Simulation summary

formula & space group & system & theory & remark & result & lab value \\
\hline
SnSe$_{2}$ & I-42d & (110) surface, d$_{slab}$ = 8.2 Å & PW91 & doubtful: it includes the strain energy of another functional's geometry & surface energy γ 0.45 J m-2 & - \\
CaCoNiAs$_{2}$ & I-4m2 & (100) surface, d$_{slab}$ = 6.0 Å & WC & - & DOS near E$_{F}$ (about ±0.2 eV) 0.678 states/eV per atom & - \\
MgCuAs & P4/nmm & (001) surface, d$_{slab}$ = 12.6 Å & DFT (LDA) & - & theoretical bandgap 0.00 eV & - \\
PbFCl & Pmmn & O-for-F substitution, doped at 1 in 8, biaxially strained by -2% in the (100) plane & r2SCAN+rVV10 & doubtful: it includes the strain energy of another functional's geometry & substitution energy E$_{sub}$ 3.65 eV & - \\
ordered LiInSe$_{0.5}$S$_{1.5}$ & C2 & neutral Se antisite on the S site (site 2 of 2), 48-atom cell, μ$_{i}$ = μ$_{i}$(pure element) & DFT (r2SCAN) & - & energy of formation 0.23 eV & - \\
ordered Sc$_{0.5}$Al$_{0.5}$N & P4/mmm & - & DFT (LDA) & - & bulk modulus 243 GPa & - \\
ordered AlAs$_{0.6}$Sb$_{0.4}$ & C2 & - & MACE-MPA-0 (machine-learned potential) & - & formation enthalpy -0.34 eV per atom & - \\
SiC & P3m1 & - & DFT-PBE & - & theoretical widest band gap in the vicinity of the Fermi level 1.750 eV; theoretical HOMO-LUMO gap 1.750 eV & SiC (phase not stated): band gap 3.0 eV (300 K, hexagonal polytype, c = 15.117 A) \\
L10 NiMn & P4/mmm & (110) surface, d$_{slab}$ = 10.2 Å & DFT (LDA) & - & magnetization M 2.22 Bohr magnetons per atom & - \\
TiWCr$_{2}$C$_{2}$ & P4mm & - & MACE-MPA-0 (machine-learned potential) & without LO-TO splitting & highest optical phonon frequency at Γ 624 1/cm & - \\
ordered Sn$_{2.5}$Ge$_{0.5}$C$_{2}$ & R3m & (11-20) surface, d$_{slab}$ = 7.5 Å & DFT (r2SCAN) & - & conduction band minimum below the vacuum level 4.16 eV & - \\
antifluorite K$_{2}$S & - & (111) surface, d$_{slab}$ = 4.2 Å & DFT (LDA) & doubtful: it includes the strain energy of another functional's geometry & surface energy γ 0.25 J m-2 & - \\
1T-TaSe2 & P-3m1 & sheet, 1 layer & DFT (r2SCAN) & - & DOS near E$_{F}$ (about ±0.2 eV) 0.563 states/eV per atom & - \\
MgZn$_{2}$O$_{3}$ & P6$_{3}$mc & neutral O self-interstitial, simulation box of 36 atoms & DFT-PBE & - & maximum atomic displacement in the host lattice 0.794 angstrom & - \\
Ga$_{2}$AlAsSb$_{2}$ & Imm2 & - & DFT-PBE & doubtful: it includes the strain energy of another functional's geometry & formation enthalpy -0.21 eV per atom & - \\
PdNiB & Pmn21 & - & SevenNet-0 (machine-learned potential) & - & mean atomic volume 11.3 Å³ per atom & - \\